{"formula": "decomposition of adsorbed Ru(CH2CHCHCH2)(CO) to adsorbed Ru(CO) and adsorbed CH2CHCHCH2 on the Ru(0001) surface", "xc": "r²SCAN+rVV10//rev-vdW-DF2", "remark": "the same calculation in rev-vdW-DF2 missed its lab check", "energy barrier for the surface reaction from the adsorbed initial state [eV]": 0.59}